Computed values

formula; case; theory; remark; mean F-Ir ICOHP for added fluorine bonded to 1 Ir [eV]; ICOBI bond index of the F–Ir bonds, averaged over added F with Ir coordination number 1
F adsorbed on clean Ir(111), coverage 7.9 nm⁻²; lateral cell area of 0.76 nm²; r²SCAN+rVV10; from a provisional projection; -4.21; 0.48